trigonal B<sub>2</sub>AsP [P3m1] (4 + 4 superlattice) was studied in DD-RSH-CAM, where its calculated band-gap energy equals 1.43 eV.